Calculated properties

Crystal	Symmetry	System	Functional	Remark	Result
NbV<sub>3</sub>	P4/nmm	in the HfV<sub>3</sub> lattice	LDA	-	density of states within about 0.2 eV of the Fermi level 1.560 states/eV per atom
LaPtAuGa<sub>2</sub>	P4/nmm	-	HSE	-	density of states within about 0.2 eV of the Fermi level 0.444 states/eV per atom
MgHfPtZn	P4<sub>2</sub>/mmc	+1.2% isotropic strain within the (001) plane	mBEEF	-	density of states within about 0.2 eV of the Fermi level 0.441 states/eV per atom; energy relative to the unstrained cell 1.164 meV/atom; mean in-plane stress, positive in tension 0.823 GPa
BaCaBi	P4/nmm	-	r²SCAN	-	density of states within about 0.2 eV of the Fermi level 1.648 states/eV per atom; shear modulus (Hill average) 12.21 GPa; Young's modulus (Hill average) 31.52 GPa; elastic constant C11 46.01 GPa; elastic constant C12 16.49 GPa; elastic constant C13 14.45 GPa
WPtS3Se	P3m1	-	LDA	-	density of states within about 0.2 eV of the Fermi level 0.159 states/eV per atom
FeCoSe<sub>3</sub>	Cmc2<sub>1</sub>	-	GGA-PBEsol	doubtful	density of states within about 0.2 eV of the Fermi level 0.484 states/eV per atom
iron (Fe)	R-3m	-	r2SCAN+rVV10	-	density of states within about 0.2 eV of the Fermi level 1.268 states/eV per atom; mean Fermi velocity 3.136 10⁵ m/s
AgNiIn<sub>2</sub>	P3m1	-	GGA-PBEsol	-	density of states within about 0.2 eV of the Fermi level 0.521 states/eV per atom